amorphous Ga-Zn oxide (Ga:Zn = 1:5), Zn atom (bonded to 4 O; 3.83 Å from the defect) at an O vacancy (charge +2; the missing O was bonded to 4 Zn; nearest metals Zn at 2.3 Å, Zn at 2.4 Å, Zn at 2.6 Å, Zn at 3.3 Å and Zn at 3.4 Å); HSE06 on r²SCAN geometries (remark: such values missed their lab check; a learned potential made the glass); ⁶⁷Zn NQCC (C_Q): -17.2 MHz
amorphous Ga-Zn mixed oxide with a molar Ga-to-Zn ratio of 1:1, Zn atom (bonded to 4 O; 3.76 Å from the defect) at an O vacancy (charge 0; the missing O was bonded to 3 Ga; nearest metals Ga at 1.5 Å, Ga at 1.9 Å, Ga at 2.1 Å, Zn at 3.2 Å and Zn at 3.6 Å); LAK on r²SCAN geometries (remark: such values missed their lab check; a learned potential made the glass; includes a lasting rearrangement of the glass); ⁶⁷Zn NQCC (C_Q): -21.4 MHz
amorphous In-Ga-Zn oxide (In:Ga:Zn = 5:1:6), Zn atom (bonded to 4 O; 3.94 Å from the defect) at an O vacancy (charge +2; the missing O was bonded to 1 In and 3 Zn; nearest metals Zn at 2.2 Å, In at 2.3 Å, Zn at 2.3 Å, Zn at 2.9 Å and Zn at 3.7 Å); LAK on r²SCAN geometries (remark: such values missed their lab check; a learned potential made the glass; includes a lasting rearrangement of the glass); ⁶⁷Zn NQCC (C_Q): -19.8 MHz
amorphous phase of In-Ga-Zn-O with 1:3:6 cation stoichiometry, Zn atom (bonded to 4 O at 1.96 to 2.07 Å) (the higher in coupling of 2 such), defect-free, quenched sample 8; LAK on r²SCAN geometries (remark: such values missed their lab check; a learned potential made the glass); ⁶⁷Zn NQCC (C_Q): 16.4 MHz
amorphous In-Zn oxide (In:Zn = 1:2), Zn atom (bonded to 4 O; 3.34 Å from the defect) at an O vacancy holding two H (charge 0; as two H on metals; the missing O was bonded to 2 In and 2 Zn; nearest metals Zn at 1.9 Å, In at 2.4 Å, Zn at 2.6 Å, In at 2.8 Å and Zn at 3.0 Å); r2SCAN (remark: such values missed their lab check; a learned potential made the glass); ⁶⁷Zn NQCC (C_Q): -16.1 MHz; quadrupole asymmetry parameter η: 0.88
amorphous Ga-Zn oxide (Ga:Zn = 1:2), Zn atom (bonded to 5 O; to 4 O without the defect; 3.55 Å from the defect) at an O vacancy (charge +2; the missing O was bonded to 2 Ga and 2 Zn; nearest metals Zn at 2.1 Å, Ga at 2.2 Å, Ga at 2.5 Å, Zn at 2.6 Å and Zn at 3.1 Å); HSE06 on r²SCAN geometries (remark: such values missed their lab check; a learned potential made the glass; includes a lasting rearrangement of the glass); ⁶⁷Zn NQCC (C_Q): 24.5 MHz
amorphous phase of In-Ga-Zn-O with 1:4:1 cation stoichiometry, Zn atom (with a share of the trapped electrons; neighbours O at 1.96, 1.99 and 2.04 Å; nearest metal Ga at 2.39 Å; 4.61 Å from the defect) at an O vacancy holding one H (charge -1; as H on metal; the missing O was bonded to 1 In, 1 Ga and 2 Zn; nearest metals Zn at 1.9 Å, Zn at 2.0 Å, Ga at 2.2 Å, In at 2.2 Å and Ga at 3.4 Å); r2SCAN (remark: such values missed their lab check; a learned potential made the glass; metals trap two of the electrons, and in HSE06 such forms are almost never as stable as charge +1; includes a lasting rearrangement of the glass); ⁶⁷Zn NQCC (C_Q): 12.1 MHz; quadrupole asymmetry parameter η: 0.39
amorphous phase of In-Ga-Zn-O with 1:1:4 cation stoichiometry, Zn atom (bonded to 4 O; 3.15 Å from the defect) at an O vacancy holding one H (charge -1; as H on metal; the missing O was bonded to 2 Ga and 2 Zn; nearest metals Zn at 1.3 Å, Ga at 1.9 Å, Ga at 2.4 Å, Zn at 2.5 Å and Zn at 2.9 Å); r2SCAN (remark: such values missed their lab check; a learned potential made the glass; metals trap two of the electrons, and in HSE06 such forms are almost never as stable as charge +1); ⁶⁷Zn NQCC (C_Q): 11.6 MHz; quadrupole asymmetry parameter η: 0.72
amorphous phase of In-Ga-Zn-O with 2:1:3 cation stoichiometry, Zn atom (bonded to 4 O; 2.99 Å from the defect) at an O vacancy holding one H (charge -1; as H on metal; the missing O was bonded to 2 In, 1 Ga and 1 Zn; nearest metals In at 1.8 Å, In at 2.2 Å, Ga at 2.4 Å, Zn at 2.8 Å and Zn at 3.4 Å); r2SCAN (remark: such values missed their lab check; a learned potential made the glass; it may ionize in a larger cell; metals trap two of the electrons, and in HSE06 such forms are almost never as stable as charge +1; includes a lasting rearrangement of the glass); ⁶⁷Zn NQCC (C_Q): 23.9 MHz; quadrupole asymmetry parameter η: 0.63
amorphous In-Zn mixed oxide with a molar In-to-Zn ratio of 1:5, Zn atom (bonded to 3 O; to 4 O without the defect; 2.61 Å from the defect) at an O vacancy with one H 2.6 Å away (charge +1; as H on metal; the missing O was bonded to 1 In and 3 Zn; the metals nearest to the vacant site are Zn at 2.4 Å, Zn at 2.6 Å, Zn at 2.7 Å, In at 2.9 Å and Zn at 3.1 Å); LAK on r²SCAN geometries (remark: such values missed their lab check; a learned potential made the glass; includes a lasting rearrangement of the glass); ⁶⁷Zn NQCC (C_Q): 56.9 MHz
amorphous phase of In-Ga-Zn-O with 3:1:2 cation stoichiometry, Zn atom (bonded to 5 O; 3.76 Å from the defect) at an O vacancy with one H 4.0 Å away (charge -1; as H on metal; the missing O was bonded to 2 In and 2 Zn; the metals nearest to the vacant site are In at 1.3 Å, In at 1.7 Å, In at 2.8 Å, Zn at 3.8 Å and Ga at 3.8 Å); LAK on r²SCAN geometries (remark: such values missed their lab check; a learned potential made the glass; metals trap two of the electrons, and in HSE06 such forms are almost never as stable as charge +1); ⁶⁷Zn NQCC (C_Q): 9.5 MHz
amorphous In-Zn mixed oxide with a molar In-to-Zn ratio of 1:3, Zn atom (bonded to 4 O; 3.31 Å from the defect) at an O vacancy holding one H (charge +1; as H on metal; the missing O was bonded to 1 In and 3 Zn; nearest metals Zn at 1.8 Å, Zn at 2.0 Å, In at 2.4 Å, Zn at 2.5 Å and Zn at 3.0 Å); HSE06 on r²SCAN geometries (remark: such values missed their lab check; a learned potential made the glass); ⁶⁷Zn NQCC (C_Q): 17.8 MHz
amorphous phase of In-Ga-Zn-O with 3:2:1 cation stoichiometry, Zn atom (bonded to 5 O; 2.94 Å from the defect) at an O vacancy (charge 0; the missing O was bonded to 2 In, 1 Ga and 1 Zn; nearest metals Ga at 1.5 Å, In at 2.1 Å, In at 2.6 Å, Zn at 2.9 Å and Zn at 3.0 Å); LAK on r²SCAN geometries (remark: such values missed their lab check; a learned potential made the glass); ⁶⁷Zn NQCC (C_Q): 31.2 MHz